Computed values

- In3Sn in #225: PBEsol (remark: doubtful: the cell and its end members may not have kept one structure) alloy formation energy referenced to the Im-3m phases of indium and tin -18.30 meV/atom